Simulation summary

Nb<sub>3</sub>BP (Cmcm, orthorhombic) was studied in r2SCAN, where its intensity reflection coefficient at 450 nm equals 49 %, its intensity reflection coefficient at 550 nm equals 52 %, its intensity reflection coefficient at 633 nm equals 53 % and its intensity reflection coefficient at 650 nm equals 53 %.
the Ba-Zn-In compound BaZnIn (P-6m2, hexagonal) was studied in r2SCAN, where its intensity reflection coefficient at 450 nm equals 37 %, its intensity reflection coefficient at 550 nm equals 39 %, its intensity reflection coefficient at 633 nm equals 50 % and its intensity reflection coefficient at 650 nm equals 54 %.
Within r2SCAN, the Ba-Ca-Mg compound BaCa<sub>2</sub>Mg<sub>9</sub> (R-3m, rhombohedral) is found to have an intensity reflection coefficient at 450 nm of 68 %, an intensity reflection coefficient at 550 nm of 70 %, an intensity reflection coefficient at 633 nm of 73 % and an intensity reflection coefficient at 650 nm of 73 %.
Within r2SCAN, La<sub>10</sub>Si<sub>8</sub>O<sub>3</sub> (P6/mmm, hexagonal) is found to have an intensity reflection coefficient at 450 nm of 43 %, an intensity reflection coefficient at 550 nm of 44 %, an intensity reflection coefficient at 633 nm of 48 % and an intensity reflection coefficient at 650 nm of 48 %.